Calculated properties

With LC-ωPBE-D3(BJ)/SMD//B3LYP-D4, we obtain for the aqueous etch step in which HF$_{2}$⁻ breaks the Si-O bond of the SiH(CH$_{3}$)$_{2}$-OSiH$_{3}$ cluster (a model for a silylated oxide or low-k layer) (associative pathway, 3 additional explicit waters, etchant concentration 1 mol/L) (remark: this method missed its lab check) a Δ‡G at 25 °C (greatest increase from the reactants or any preceding local minimum) of 82.6 kJ mol⁻¹ and a lg(k/s⁻¹) per bond from Eyring theory at 25 °C and c(etchant) = 1 mol/L of -1.7.

Calculations on the splitting of the silicon model compound SiH(SiH$_{3}$)$_{2}$-SiH$_{3}$ at the Si-Si bond by the F⁻ anion in water (associative alternative to the lowest reaction path identified, at 1 M etchant with 4 more explicit waters) with DLPNO-CCSD(T)/CBS//B3LYP-D4 plus ωB97M-V/SMD solvation (remark: this method missed its lab check) yield a Δ‡G at 25 °C (greatest increase from the reactants or any preceding local minimum) of 125.1 kJ mol⁻¹.

With ωB97M-V/C-PCM//B3LYP-D4, we obtain for Si-H bond cleavage in SiH(GeH$_{3}$)(OH)-H (SiGe cluster model) by aqueous OH⁻ (associative alternative to the lowest reaction path identified, at 1 M etchant with 3 more explicit waters) (remark: this method missed its lab check) a Δ‡G at 25 °C (greatest increase from the reactants or any preceding local minimum) of 54.0 kJ mol⁻¹.

Calculations on the aqueous cleavage of the Si-Si bond of SiH2-Si on an edge of a ten-atom cage cut from silicon and capped with H, as on a (100) face (a cluster model of silicon) by acid hydrolysis with H3O⁺ (direct mechanism with no adduct intermediate, 3 additional explicit waters, etchant concentration 1 mol/L) with r2SCAN-D4/SMD//B3LYP-D4 (remark: this method missed its lab check; probably too high, as the hydronium must stay beside the bond) yield a Δ‡G at 25 °C (greatest increase from the reactants or any preceding local minimum) of 166.2 kJ mol⁻¹ and a lg(k/s⁻¹) per bond from Eyring theory at 25 °C and c(etchant) = 1 mol/L of -16.3.

Calculations on the aqueous reaction in which H$_{2}$O$_{2}$ combined with NH$_{3}$ oxidizes the silicon–silicon bond of SiHF$_{2}$-SiH$_{3}$ (a molecular model of silicon) (3 additional explicit solvent waters, etchant standard state 1 mol/L, etchant pieces together from the start, non-lowest alternative, multistep oxidation) with DLPNO-CCSD(T)/CBS//B3LYP-D4 plus ωB97M-V/SMD solvation (remark: this method missed its lab check) yield a Δ‡G at 25 °C (greatest increase from the reactants or any preceding local minimum) of 35.6 kJ mol⁻¹.

Calculations on the aqueous cleavage of the Si-N bond of Si(OH)3-NHSi(OH)3 (a cluster model of silicon nitride) by water (3 further explicit waters, in pure water, a second alternative to the lowest path found, associative path) with r2SCAN-D4/SMD//B3LYP-D4 (remark: this method missed its lab check; ωB97M-V's Si-N barriers are far below those from measured etch rates) yield a Δ‡G at 25 °C (greatest increase from the reactants or any preceding local minimum) of 55.9 kJ mol⁻¹.

With ωB97M-V/C-PCM//B3LYP-D4, we obtain for the Si-C bond of SiF$_{3}$-CH$_{2}$OH cleaved by water in aqueous solution (a cluster model of an as-made or plasma-treated low-k film) (in neat water with 3 additional explicit waters, associative route) (remark: this method missed its lab check) a Δ‡G at 25 °C (greatest increase from the reactants or any preceding local minimum) of 140.2 kJ mol⁻¹ and a log10(k$_{Eyring}$/s⁻¹) per bond at 25 °C in pure water of -11.8.

With ωB97M-V/C-PCM//B3LYP-D4, we obtain for Si-N bond breaking by H2O (aqueous, Si3N4 cluster model Si(OH)$_{3}$-NHSiH$_{3}$) (A-type (associative) path, +1 explicit H2O, neat water) (remark: this method missed its lab check; ωB97M-V's Si-N barriers are far below those from measured etch rates) a Δ‡G at 25 °C (greatest increase from the reactants or any preceding local minimum) of 102.5 kJ mol⁻¹ and a log10(k$_{Eyring}$/s⁻¹) per bond at 25 °C in pure water of -5.2.

Calculations on acid hydrolysis of the In–P bond in the InP cluster model In(OH)$_{2}$(H$_{2}$O)-PH$_{2}$ by aqueous H$_{3}$O⁺ (no further explicit solvent waters, etchant at 1 M, hydrolysis pathway) with LC-ωPBE-D3(BJ)/SMD//B3LYP-D4 (remark: this method missed its lab check; the metal has fewer neighbors than in many solids, so may react far more easily than its film; the metal may hold too few waters; with so few waters the barrier may be far off; ωB97M-V's barriers on metals are below measured ones) yield a Δ‡G at 25 °C (greatest increase from the reactants or any preceding local minimum) of 98.0 kJ mol⁻¹ and a lg(k/s⁻¹) per bond from Eyring theory at 25 °C and c(etchant) = 1 mol/L of -4.4.

With ωB97M-V/C-PCM//B3LYP-D4, we obtain for Al-O bond breaking by HF2⁻(aq) in Al2O3 modeled as an AlCl2(H2O)-OAl(OH)2(H2O) cluster (with 3 extra explicit water molecules and 1 M etchant, route where the new group first attaches to the metal) (remark: this method missed its lab check; the metal has fewer neighbors than in many solids, so may react far more easily than its film; the metal may hold too few waters; ωB97M-V's barriers on metals are below measured ones; forms with a further bridge, which can be much lower, were left out) a Δ‡G at 25 °C (greatest increase from the reactants or any preceding local minimum) of 42.9 kJ mol⁻¹ and a lg(k/s⁻¹) per bond from Eyring theory at 25 °C and c(etchant) = 1 mol/L of 5.3.

With r2SCAN-D4/SMD//B3LYP-D4, we obtain for Si-N bond breaking by H2O (HF-assisted, aqueous, Si3N4 cluster model Si(NHSiH$_{3}$)$_{2}$F-NHSiH$_{3}$) (associative pathway, 3 additional explicit waters, etchant concentration 1 mol/L) (remark: this method missed its lab check; another of the molecules may react from a side branch more easily; ωB97M-V's Si-N barriers are far below those from measured etch rates) a Δ‡G at 25 °C (greatest increase from the reactants or any preceding local minimum) of 48.6 kJ mol⁻¹ and a lg(k/s⁻¹) per bond from Eyring theory at 25 °C and c(etchant) = 1 mol/L of 4.3.

Calculations on the reaction GeH$_{2}$(GeH$_{3}$)-GeH$_{3}$ + H2O (Ge-Ge cleavage, aqueous, Ge cluster model) (alternative direct route with no adduct rather than the lowest route found, in neat water with 2 additional explicit waters) with LC-ωPBE-D3(BJ)/SMD//B3LYP-D4 (remark: this method missed its lab check; rough, as a constrained structure stands in for a saddle; ωB97M-V's barriers for Ge and SiGe are far above those from measured etch rates) yield a Δ‡G at 25 °C (greatest increase from the reactants or any preceding local minimum) of 196.7 kJ mol⁻¹.